Calculated properties

compound  symmetry  system  theory  E_form [eV/atom]
Rb2ZrO(P2O7)  Pnma  -  r2SCAN  -2.69
CdZnTe2  I-42d  -  HSE06+D3  -0.50
Ra3SrTi4O12  I4mm  -  r2SCAN+rVV10  -3.40
HfGeO4  I41/amd  no spin  r2SCAN  -2.81
Cs2GeTe4  Pnma  -  r2SCAN  -0.72
Cd2SnSiN4  Pmn21  -  HSE06  -0.13
Y7Zr8NbN16  P-1  -  r2SCAN  -1.91
TiP2  Pnma  -  r2SCAN  -0.88
SnTaNbO6  Cc  -  r2SCAN  -2.67
Sr2Si5N8  Pmn21  -  r2SCAN  -1.39
GaTaO3  C2/m  -  HSE06  -2.24
Zr5As2Te4  C2/m  -  r2SCAN+rVV10  -1.19